the reaction cyclo[CH(O)CH2CHCHCHCH]* → cyclo[CCH2CH(O)CHCHCH]* + H* on Mo(110)
functional: optB88-vdW//rev-vdW-DF2
remark: not checked against measurements
reaction energy with each species adsorbed separately: -0.35 eV

reaction Ru(PhEt)* + O* → Ru(cyclo[C(CHCH3)CHCHCHCHCH])* + OH* on Ru(0001), PhEt: ethylbenzene
functional: rev-vdW-DF2
remark: this method puts whole depositions too far uphill
reaction energy with each species adsorbed separately: 0.18 eV